Relaxed structures from a DFT study of atomic Rh adsorbed on Al/Rh-terminated RhAl(110) precovered with 3.0 Cl per nm²

They can include metastable forms and reference structures, such as a clean host or a free molecule. Learned potentials proposed many of the starting structures, and made any amorphous part.

A slab (Al32Cl3Rh33), relaxed in rev-vdW-DF2 with the first 32 atoms held:
68
Lattice="10.3569 0 0 -3.4523 9.7646 0 0 0 22.5" pbc="T T F"
Rh 0.863 1.221 6
Al 3.452 1.221 6
Rh 6.042 1.221 6
Al 8.631 1.221 6
Al 0 3.662 6
Rh 2.589 3.662 6
Al 5.178 3.662 6
Rh 7.768 3.662 6
Rh -0.863 6.103 6
Al 1.726 6.103 6
Rh 4.315 6.103 6
Al 6.905 6.103 6
Al -1.726 8.544 6
Rh 0.863 8.544 6
Al 3.452 8.544 6
Rh 6.042 8.544 6
Al 0 0 8.114
Rh 2.589 0 8.114
Al 5.178 0 8.114
Rh 7.768 0 8.114
Rh -0.863 2.441 8.114
Al 1.726 2.441 8.114
Rh 4.315 2.441 8.114
Al 6.905 2.441 8.114
Al -1.726 4.882 8.114
Rh 0.863 4.882 8.114
Al 3.452 4.882 8.114
Rh 6.042 4.882 8.114
Rh -2.589 7.324 8.114
Al 0 7.324 8.114
Rh 2.589 7.324 8.114
Al 5.179 7.324 8.114
Rh 0.885 1.209 10.235
Al 3.451 1.215 10.25
Rh 6.047 1.219 10.189
Al 8.645 1.217 10.211
Al -0.002 3.658 10.243
Rh 2.591 3.653 10.189
Rh 7.769 3.661 10.181
Rh -0.87 6.109 10.183
Al 1.73 6.11 10.229
Rh 4.319 6.105 10.193
Al 6.897 6.1 10.215
Rh 6.046 8.538 10.215
Rh 0.851 8.554 10.193
Al 5.178 3.667 10.263
Al -1.706 8.54 10.278
Al 3.445 8.54 10.265
Rh 0.886 4.876 12.229
Rh 2.659 0.009 12.331
Rh 7.799 0.081 12.25
Rh 4.327 2.431 12.257
Rh 9.423 2.43 12.257
Rh 6.11 4.894 12.264
Rh 7.755 7.217 12.262
Rh 2.594 7.269 12.264
Al -3.336 9.674 12.344
Al 5.311 0.051 12.371
Al 1.667 2.507 12.41
Al 6.853 2.502 12.382
Al -1.664 4.816 12.375
Al 3.469 4.888 12.381
Al -0.086 7.231 12.393
Al 5.061 7.363 12.407
Rh 0.943 8.494 14.041
Cl 9.404 0.709 14.252
Cl 6.247 6.661 14.301
Cl 2.592 1.632 14.36

A slab (Al32Cl3Rh33), relaxed in rev-vdW-DF2 with the first 32 atoms held:
68
Lattice="10.3569 0 0 -3.4523 9.7646 0 0 0 22.5" pbc="T T F"
Rh 0.863 1.221 6
Al 3.452 1.221 6
Rh 6.042 1.221 6
Al 8.631 1.221 6
Al 0 3.662 6
Rh 2.589 3.662 6
Al 5.178 3.662 6
Rh 7.768 3.662 6
Rh -0.863 6.103 6
Al 1.726 6.103 6
Rh 4.315 6.103 6
Al 6.905 6.103 6
Al -1.726 8.544 6
Rh 0.863 8.544 6
Al 3.452 8.544 6
Rh 6.042 8.544 6
Al 0 0 8.114
Rh 2.589 0 8.114
Al 5.178 0 8.114
Rh 7.768 0 8.114
Rh -0.863 2.441 8.114
Al 1.726 2.441 8.114
Rh 4.315 2.441 8.114
Al 6.905 2.441 8.114
Al -1.726 4.882 8.114
Rh 0.863 4.882 8.114
Al 3.452 4.882 8.114
Rh 6.042 4.882 8.114
Rh -2.589 7.324 8.114
Al 0 7.324 8.114
Rh 2.589 7.324 8.114
Al 5.179 7.324 8.114
Rh 0.879 1.208 10.241
Rh 6.041 1.235 10.199
Al 8.634 1.221 10.244
Al 0 3.651 10.209
Rh 2.585 3.653 10.191
Al 5.179 3.669 10.216
Rh 7.758 3.653 10.199
Rh -0.866 6.104 10.186
Rh 4.317 6.107 10.176
Al 3.448 8.541 10.228
Rh 6.051 8.546 10.191
Rh 0.851 8.554 10.194
Al 3.456 1.21 10.282
Al 1.725 6.109 10.261
Al 6.894 6.105 10.262
Al -1.722 8.553 10.252
Rh 0.786 4.843 12.245
Rh 4.31 9.743 12.227
Rh -0.885 2.53 12.254
Rh 4.297 2.566 12.254
Rh 5.943 4.894 12.268
Al 8.534 4.918 12.345
Al 3.371 4.956 12.349
Rh -2.569 7.317 12.261
Rh 2.627 7.328 12.265
Rh -0.853 9.709 12.334
Al 10.258 0.047 12.395
Al 5.212 0.118 12.354
Al 1.827 2.384 12.399
Al -0.012 7.199 12.385
Al 5.166 7.312 12.404
Al 6.996 2.395 12.452
Rh 0.961 8.509 14.041
Cl 0.635 3.088 14.28
Cl 5.826 3.185 14.311
Cl -2.452 9.171 14.339

A slab (Al32Cl3Rh33), relaxed in rev-vdW-DF2 with the first 32 atoms held:
68
Lattice="10.3569 0 0 -3.4523 9.7646 0 0 0 22.5" pbc="T T F"
Rh 0.863 1.221 6
Al 3.452 1.221 6
Rh 6.042 1.221 6
Al 8.631 1.221 6
Al 0 3.662 6
Rh 2.589 3.662 6
Al 5.178 3.662 6
Rh 7.768 3.662 6
Rh -0.863 6.103 6
Al 1.726 6.103 6
Rh 4.315 6.103 6
Al 6.905 6.103 6
Al -1.726 8.544 6
Rh 0.863 8.544 6
Al 3.452 8.544 6
Rh 6.042 8.544 6
Al 0 0 8.114
Rh 2.589 0 8.114
Al 5.178 0 8.114
Rh 7.768 0 8.114
Rh -0.863 2.441 8.114
Al 1.726 2.441 8.114
Rh 4.315 2.441 8.114
Al 6.905 2.441 8.114
Al -1.726 4.882 8.114
Rh 0.863 4.882 8.114
Al 3.452 4.882 8.114
Rh 6.042 4.882 8.114
Rh -2.589 7.324 8.114
Al 0 7.324 8.114
Rh 2.589 7.324 8.114
Al 5.179 7.324 8.114
Rh 0.861 1.222 10.225
Al 3.459 1.212 10.244
Rh 6.042 1.211 10.191
Al -0.004 3.657 10.221
Rh 2.577 3.658 10.2
Al 5.185 3.664 10.227
Rh 7.769 3.655 10.178
Rh -0.857 6.101 10.178
Rh 4.311 6.108 10.187
Al -1.719 8.547 10.213
Rh 0.884 8.546 10.212
Al 3.448 8.538 10.243
Rh 6.048 8.554 10.203
Al 8.621 1.229 10.262
Al 1.736 6.106 10.283
Al 6.908 6.095 10.262
Rh 4.343 2.446 12.228
Rh -2.479 7.331 12.248
Rh -0.894 2.528 12.268
Rh 6.052 4.837 12.265
Rh 0.755 4.869 12.265
Rh 2.647 7.321 12.314
Rh -0.841 9.677 12.258
Rh 4.321 9.721 12.255
Al 10.263 0.071 12.397
Al 1.823 2.365 12.385
Al 6.92 2.443 12.391
Al 3.37 4.805 12.361
Al 8.543 4.915 12.382
Al 0.09 7.279 12.357
Al 5.306 7.355 12.352
Al 5.108 0.054 12.468
Rh 4.383 6.046 14.037
Cl 0.692 3.097 14.285
Cl -2.381 9.107 14.281
Cl 2.798 9.112 14.375

A slab (Al32Cl3Rh33), relaxed in rev-vdW-DF2 with the first 32 atoms held:
68
Lattice="10.3569 0 0 -3.4523 9.7646 0 0 0 22.5" pbc="T T F"
Rh 0.863 1.221 6
Al 3.452 1.221 6
Rh 6.042 1.221 6
Al 8.631 1.221 6
Al 0 3.662 6
Rh 2.589 3.662 6
Al 5.178 3.662 6
Rh 7.768 3.662 6
Rh -0.863 6.103 6
Al 1.726 6.103 6
Rh 4.315 6.103 6
Al 6.905 6.103 6
Al -1.726 8.544 6
Rh 0.863 8.544 6
Al 3.452 8.544 6
Rh 6.042 8.544 6
Al 0 0 8.114
Rh 2.589 0 8.114
Al 5.178 0 8.114
Rh 7.768 0 8.114
Rh -0.863 2.441 8.114
Al 1.726 2.441 8.114
Rh 4.315 2.441 8.114
Al 6.905 2.441 8.114
Al -1.726 4.882 8.114
Rh 0.863 4.882 8.114
Al 3.452 4.882 8.114
Rh 6.042 4.882 8.114
Rh -2.589 7.324 8.114
Al 0 7.324 8.114
Rh 2.589 7.324 8.114
Al 5.179 7.324 8.114
Rh 0.864 1.198 10.204
Al 3.463 1.22 10.245
Rh 6.045 1.217 10.182
Al 8.626 1.215 10.217
Rh 2.591 3.661 10.172
Rh 7.769 3.664 10.18
Rh -0.862 6.111 10.185
Al 1.722 6.098 10.245
Rh 4.321 6.101 10.215
Al 6.908 6.108 10.223
Rh 6.044 8.541 10.229
Rh 0.846 8.553 10.192
Al -0.002 3.682 10.26
Al 5.179 3.667 10.269
Al -1.706 8.533 10.282
Al 3.443 8.548 10.254
Al 1.603 2.43 12.246
Rh 4.35 2.416 12.248
Rh 9.393 2.429 12.244
Rh 2.564 7.317 12.246
Rh 2.682 0.022 12.334
Rh 7.748 0.08 12.268
Rh 0.879 4.929 12.283
Rh 6.142 4.901 12.261
Rh -2.553 7.235 12.273
Al 6.833 2.486 12.38
Al -1.633 4.845 12.386
Al 5.078 7.385 12.396
Al -3.335 9.68 12.369
Al 1.786 9.744 12.404
Al 3.507 4.922 12.466
Al -0.004 7.325 12.451
Rh 2.572 3.417 14.057
Cl 9.361 0.665 14.251
Cl 6.229 6.666 14.285
Cl 2.762 1.06 14.686

A slab (Al32Cl3Rh32), relaxed in rev-vdW-DF2 with the first 32 atoms held:
67
Lattice="10.3569 0 0 -3.4523 9.7646 0 0 0 22.5" pbc="T T F"
Rh 0.863 1.221 6
Al 3.452 1.221 6
Rh 6.042 1.221 6
Al 8.631 1.221 6
Al 0 3.662 6
Rh 2.589 3.662 6
Al 5.178 3.662 6
Rh 7.768 3.662 6
Rh -0.863 6.103 6
Al 1.726 6.103 6
Rh 4.315 6.103 6
Al 6.905 6.103 6
Al -1.726 8.544 6
Rh 0.863 8.544 6
Al 3.452 8.544 6
Rh 6.042 8.544 6
Al 0 0 8.114
Rh 2.589 0 8.114
Al 5.178 0 8.114
Rh 7.768 0 8.114
Rh -0.863 2.441 8.114
Al 1.726 2.441 8.114
Rh 4.315 2.441 8.114
Al 6.905 2.441 8.114
Al -1.726 4.882 8.114
Rh 0.863 4.882 8.114
Al 3.452 4.882 8.114
Rh 6.042 4.882 8.114
Rh -2.589 7.324 8.114
Al 0 7.324 8.114
Rh 2.589 7.324 8.114
Al 5.179 7.324 8.114
Rh 0.859 1.224 10.234
Rh 6.043 1.206 10.198
Al 0.001 3.656 10.23
Rh 2.577 3.659 10.197
Al 5.181 3.659 10.215
Rh 7.773 3.653 10.181
Rh -0.856 6.1 10.184
Rh 4.31 6.103 10.177
Al 6.911 6.101 10.25
Al -1.724 8.548 10.218
Al 3.45 8.541 10.225
Rh 0.875 8.552 10.207
Rh 6.046 8.555 10.199
Al 3.456 1.217 10.251
Al 8.619 1.226 10.274
Al 1.735 6.097 10.276
Rh 4.352 2.482 12.23
Rh 6.024 4.859 12.24
Rh 9.456 2.531 12.277
Rh 0.786 4.87 12.271
Rh -2.509 7.325 12.256
Rh 2.692 7.307 12.275
Rh -0.841 9.674 12.259
Rh 4.324 9.672 12.261
Al 10.259 0.06 12.403
Al 1.847 2.386 12.399
Al 6.917 2.429 12.413
Al 3.447 4.885 12.423
Al 8.554 4.922 12.392
Al 0.089 7.277 12.354
Al 5.262 7.262 12.353
Al 5.099 0.078 12.472
Cl 0.674 3.088 14.286
Cl 2.808 9.004 14.316
Cl -2.372 9.119 14.284
